Simulation summary

ordered Ba0.5Sr0.5Te [R3m, No. 160]
functional: DFT (LDA)
remark: doubtful: it includes the strain energy of another functional's geometry
total-energy difference E − E_P4/mmm: 37.73 meV atom⁻¹

ordered Sr0.5Ca0.5Te [R-3m, No. 166]
functional: PET-OMat-S (machine-learned potential)
total-energy difference E − E_P4/mmm: -13.62 meV atom⁻¹

Mg3BN3 [P4/mmm], started as Pmmm
functional: rSCAN
total-energy difference E − E_P4/mmm: 0.00 meV atom⁻¹

Mo2RuNi [Pmm2, No. 25]
functional: DFT-PBEsol
total-energy difference E − E_P4/mmm: 46.88 meV atom⁻¹
ν_VRH: 0.330
longitudinal sound speed in the polycrystalline material: 6.298 km/s
transverse acoustic velocity vT in polycrystalline form: 3.170 km/s
Debye characteristic temperature from elastic data: 443.5 K

Sr2SeTe [R3m]
functional: DFT-PBEsol
total-energy difference E − E_P4/mmm: 42.25 meV atom⁻¹

TiGa [Pnma]
functional: DFT-HSE06
total-energy difference E − E_P4/mmm: 64.51 meV atom⁻¹

ordered SrS0.5Se0.5 [R-3m, No. 166]
functional: r2SCAN-L
total-energy difference E − E_P4/mmm: -8.50 meV atom⁻¹

Ta3Ru [Pm-3n]
functional: DFT-HSE06
remark: doubtful: it includes the strain energy of another functional's geometry
total-energy difference E − E_P4/mmm: 47.71 meV atom⁻¹

ordered Mg0.5Zn0.5O [P3m1, No. 156]
functional: r2SCAN0
remark: doubtful: it includes the strain energy of another functional's geometry
total-energy difference E − E_P4/mmm: 12.99 meV atom⁻¹

SrTa2O6 [P-31m]
functional: DFT-r2SCAN
total-energy difference E − E_P4/mmm: 12.20 meV atom⁻¹

TaNbMo2 [Fm-3m]
functional: DFT-HSE06
remark: doubtful: it includes the strain energy of another functional's geometry
total-energy difference E − E_P4/mmm: -5.80 meV atom⁻¹

Ti2Ru [Cmcm, No. 63]
functional: optB88-vdW
remark: doubtful: it includes the strain energy of another functional's geometry
total-energy difference E − E_P4/mmm: -28.83 meV atom⁻¹

TaRh [P21/m, No. 11]
functional: M06-SX
remark: doubtful: it includes the strain energy of another functional's geometry
total-energy difference E − E_P4/mmm: -19.79 meV atom⁻¹

Ta3In [Pm-3n, No. 223]
functional: DFT (LDA)
remark: doubtful: it includes the strain energy of another functional's geometry
total-energy difference E − E_P4/mmm: 80.49 meV atom⁻¹

NiAu3 [P63/mmc]
functional: HSEsol
remark: doubtful: it includes the strain energy of another functional's geometry
total-energy difference E − E_P4/mmm: 50.99 meV atom⁻¹

RhPt [R-3m, No. 166]
functional: PET-OMAD-S (machine-learned potential)
total-energy difference E − E_P4/mmm: 12.91 meV atom⁻¹

TaPt [R-3m]
functional: RPA@r2SCAN
total-energy difference E − E_P4/mmm: 300.4 meV atom⁻¹

Nb3In [Cmcm, No. 63]
functional: WC
remark: doubtful: it includes the strain energy of another functional's geometry
total-energy difference E − E_P4/mmm: 17.16 meV atom⁻¹